When h-BN (space group P63/mmc) (+1% biaxial strain in the (0001) plane) is calculated with optB88-vdW (remark: doubtful), the hole conductivity effective mass (directional harmonic mean) is 0.961 m0.
When CuAu-ordered In<sub>0.5</sub>Ga<sub>0.5</sub>P is calculated with PBE, the hole conductivity effective mass (directional harmonic mean) is 0.141 m0.
We ran PBE on tetragonal Ba<sub>3</sub>Sc<sub>2</sub>S<sub>6</sub> (space group No. 139) and found that its hole conductivity effective mass (directional harmonic mean) is 0.621 m0, its G<sub>Hill</sub> is 23.70 GPa, its modulus of elasticity (Hill average) is 61.02 GPa, its elastic stiffness coefficient c<sub>11</sub> is 83.06 GPa and its elastic stiffness coefficient c<sub>12</sub> is 43.27 GPa.
When orthorhombic HfTi<sub>2</sub>SiO<sub>8</sub> (space group No. 25) is calculated with PBEsol, the hole conductivity effective mass (directional harmonic mean) is 1.873 m0.
We ran PBE on cubic K<sub>3</sub>PBr<sub>6</sub> (space group No. 225) (remark: doubtful) and found that its hole conductivity effective mass (directional harmonic mean) is 1.732 m0.
We ran PBE on trigonal Al<sub>6</sub>As<sub>5</sub>Sb (space group No. 156) (+0.5% biaxial strain in the (0001) plane) and found that its hole conductivity effective mass (directional harmonic mean) is 0.273 m0, its energy relative to the unstrained structure is 0.524 meV per atom and its avg. in-plane stress (+ = tension) is 0.703 GPa.
When tetragonal zinc tetraphosphide (space group No. 92) (-1.2% uniaxial strain along [100]) is calculated with PBEsol, the hole conductivity effective mass (directional harmonic mean) is 0.542 m0, the energy relative to the unstrained structure is 0.769 meV per atom and the uniaxial stress (tension positive) is -1.074 GPa.
When an atomically thin sheet of ordered In<sub>0.5</sub>Ga<sub>0.5</sub>Se (-1.5% biaxial strain in its plane) is calculated with PBE (remark: doubtful), the hole conductivity effective mass (directional harmonic mean) is 0.334 m0.
When orthorhombic ordered BiOCl<sub>0.75</sub>Br<sub>0.25</sub> (space group No. 38) is calculated with PBE+D3(BJ) (remark: doubtful), the hole conductivity effective mass (directional harmonic mean) is 1.567 m0.
When CsNbWO6 (space group Imma) (+3% biaxial strain in the (100) plane) is calculated with PBE, the hole conductivity effective mass (directional harmonic mean) is 1.683 m0, the energy relative to the unstrained structure is 22.33 meV per atom and the avg. in-plane stress (+ = tension) is 7.212 GPa.
When orthorhombic lanthanum aluminum oxide (space group No. 74) (-2% biaxial strain in the (001) plane) is calculated with PBEsol (remark: doubtful), the hole conductivity effective mass (directional harmonic mean) is 0.969 m0.
We ran GFN1-xTB (tight binding) on orthorhombic ordered Mo<sub>0.75</sub>W<sub>0.25</sub>S<sub>2</sub> (space group No. 44) (+1% uniaxial strain along [100]) (remark: doubtful: it relaxed to a cell whose proportions differ from the given one's by over 8%) and found that its hole conductivity effective mass (directional harmonic mean) is 0.922 m0, its energy relative to the unstrained structure is 0.814 meV per atom and its uniaxial stress (tension positive) is 1.467 GPa.
We ran PBEsol on trigonal Mg<sub>2</sub>CdZn<sub>3</sub>Te<sub>6</sub> (space group No. 156) and found that its hole conductivity effective mass (directional harmonic mean) is 0.301 m0.
We ran PBEsol on trigonal HfSnS<sub>4</sub> (space group No. 164) (at 2 GPa) and found that its hole conductivity effective mass (directional harmonic mean) is 0.548 m0.
When orthorhombic ordered Sc<sub>0.5</sub>In<sub>0.5</sub>N (space group No. 31) (+0.8% uniaxial strain along [001]) is calculated with LDA, the hole conductivity effective mass (directional harmonic mean) is 1.050 m0, the energy relative to the unstrained structure is 0.221 meV per atom and the uniaxial stress (tension positive) is 0.617 GPa.
We ran revPBE on tetragonal magnesium tantalate (space group No. 136) and found that its hole conductivity effective mass (directional harmonic mean) is 1.937 m0.
We ran PBE on monoclinic ordered In<sub>0.875</sub>Al<sub>0.125</sub>P<sub>0.25</sub>As<sub>0.75</sub> (space group No. 6) (at 6 GPa) and found that its hole conductivity effective mass (directional harmonic mean) is 0.076 m0.
When Mg5ZnO6 (space group C2/m) (-3.6% uniaxial strain along [100], other dimensions held) is calculated with LDA, the hole conductivity effective mass (directional harmonic mean) is 1.764 m0, the energy relative to the unstrained structure is 13.17 meV per atom and the uniaxial stress (tension positive) is -13.61 GPa.
When orthorhombic SrPbZr<sub>2</sub>O<sub>6</sub> (space group No. 25) is calculated with LDA (remark: doubtful), the hole conductivity effective mass (directional harmonic mean) is 1.843 m0.
We ran r²SCAN+rVV10 on SnWO5 (space group I4mm) (remark: doubtful) and found that its hole conductivity effective mass (directional harmonic mean) is 1.496 m0.
We ran LDA on ZrSnC2 (space group P-4m2) (remark: doubtful: the gap is so narrow that the bands may be inverted) and found that its hole conductivity effective mass (directional harmonic mean) is 0.550 m0.
When Pb2HfTiO6 (space group Pmm2) (+1.6% biaxial strain in the (001) plane) is calculated with PBE+U (remark: doubtful), the hole conductivity effective mass (directional harmonic mean) is 0.591 m0.
When rhombohedral ordered AgTa<sub>0.5</sub>Nb<sub>0.5</sub>O<sub>3</sub> (space group No. 146) is calculated with PW91, the hole conductivity effective mass (directional harmonic mean) is 1.671 m0.
When orthorhombic GeTeO<sub>4</sub> (space group No. 65) (at 10 GPa) is calculated with MS2, the hole conductivity effective mass (directional harmonic mean) is 0.548 m0.
We ran PBEsol+D3 on CuAu-I Ga<sub>0.5</sub>Al<sub>0.5</sub>As and found that its hole conductivity effective mass (directional harmonic mean) is 0.127 m0.
When Cd3Zn2S3Se2 (space group Cm) (+0.75% uniaxial strain along [001]) is calculated with PBEsol, the hole conductivity effective mass (directional harmonic mean) is 0.248 m0, the energy relative to the unstrained structure is 0.275 meV per atom and the uniaxial stress (tension positive) is 0.611 GPa.
When a sheet of ZrPtS2Se2 is calculated with GFN1-xTB (tight binding), the hole conductivity effective mass (directional harmonic mean) is 1.411 m0.
When SrCaZr2O6 (space group P4/mmm) is calculated with PBEsol+U (remark: doubtful), the hole conductivity effective mass (directional harmonic mean) is 1.239 m0.
We ran r2SCAN on rhombohedral chromic oxide (space group No. 167) (-2% biaxial strain in the (10-10) plane) (remark: doubtful) and found that its hole conductivity effective mass (directional harmonic mean) is 2.917 m0.
When trigonal ordered Cd<sub>0.2</sub>Zn<sub>0.8</sub>S (space group No. 156) (+2% biaxial strain in the (0001) plane, other dimensions held) is calculated with PBEsol, the hole conductivity effective mass (directional harmonic mean) is 0.593 m0, the energy relative to the unstrained structure is 7.225 meV per atom and the avg. in-plane stress (+ = tension) is 3.031 GPa.
When trigonal TiGeSi<sub>2</sub>O<sub>8</sub> (space group No. 156) (at 15 GPa) is calculated with rSCAN, the hole conductivity effective mass (directional harmonic mean) is 1.741 m0.
When NaBaHfBiO6 (space group P4/nmm) is calculated with r2SCAN (remark: doubtful), the hole conductivity effective mass (directional harmonic mean) is 1.399 m0.